crystal & space group & case & theory & remark & result \\
\hline
TiN(111) with a complete O monolayer at the would-be N positions and 1/3 ML of H bound to O & - & N atom (bonded to O, and to 3 Ti of the surface) of intact adsorbed NO, coverage = 1.08/nm2 & r²SCAN+rVV10 & an idealized termination; a bond of the surface opens & nitrogen–oxygen bond length 1.42 Å; shortest N(adsorbate)–Ti(surface) bond length 2.00 Å; longest N–Ti bond length to the surface 2.06 Å; height relative to the topmost heavy atom of the surface before adsorption 0.1 Å \\
cubic In₂O₃ & - & N interstitial (Nᵢ), charge state 0, C1 symmetry & RPBE at r²SCAN's lattice & - & length of the defect's N-O bond 1.357 Å \\
monoclinic HfO2 & P21/c & In on Hf's site next to N on O's site, charge +1, at a 3-fold site of O, C1 symmetry & HSE06 at r²SCAN's lattice & - & length of the defect's N-O bond 1.383 Å \\
Ru(0001), with a quarter layer of O in hcp hollows (2×2) & - & N atom (bonded to O, and to Ru of the surface) of intact adsorbed NO, coverage 0.99 per nm² & r²SCAN+rVV10 & - & nitrogen–oxygen bond length 1.16 Å; adsorbate–surface N–Ru bond length 1.75 Å; height relative to the topmost heavy atom of the surface before adsorption 0.8 Å \\
monoclinic Ga₂O₃ & - & N interstitial (Nᵢ), net charge 0, oxygen site of coordination number 3, defect symmetry C1 & HSE06 at r²SCAN's lattice & - & length of the defect's N-O bond 1.312 Å \\
wurtzite ZnO & P63mc & interstitial N, charge +1, Cs symmetry & RPBE at r²SCAN's lattice & - & length of the defect's N-O bond 1.268 Å \\
α-quartz SiO₂ & - & N at the O position neighboring Zr at the Si position (N_O–Zr_Si), charge state +2, C1 symmetry & RPBE at r²SCAN's lattice & - & length of the defect's N-O bond 1.341 Å \\
HfZrO4 & Pc & N on O's site next to a vacancy of O, polar orthorhombic phase, Hf and Zr in alternate (001) planes, charge +3, at a 3-fold site of O, C1 symmetry & RPBE at r²SCAN's lattice & - & length of the defect's N-O bond 1.521 Å \\
uncovered (111) face of CoSi₂ with a terminal silicon–cobalt–silicon trilayer & - & N atom (bonded to O and Co, and to Si and Co of the surface) of intact adsorbed Co(CO)3(NO), coverage = 0.91/nm2 & r²SCAN+rVV10 & at best metastable, as a reacted form is lower & nitrogen–oxygen bond length 1.44 Å; nitrogen–cobalt bond length 1.92 Å; adsorbate–surface N–Si bond length 1.87 Å; adsorbate–surface N–Co bond length 1.88 Å; height relative to the topmost heavy atom of the surface before adsorption 1.1 Å \\
bare NiAl(110) & - & N atom (bonded to O and Co, and to Ni and Al of the surface) of intact adsorbed Co(CO)3(NO), coverage 1.08 per nm² & r²SCAN+rVV10 & - & nitrogen–oxygen bond length 1.41 Å; nitrogen–cobalt bond length 1.87 Å; adsorbate–surface N–Ni bond length 1.87 Å; adsorbate–surface N–Al bond length 1.90 Å; height relative to the topmost heavy atom of the surface before adsorption 1.2 Å \\
α-Al₂O₃ & R-3c & N interstitial (Nᵢ), charge state -1, C1 symmetry & DFT (r2SCAN) & - & length of the defect's N-O bond 1.494 Å; total spin moment m_spin 0 Bohr magnetons \\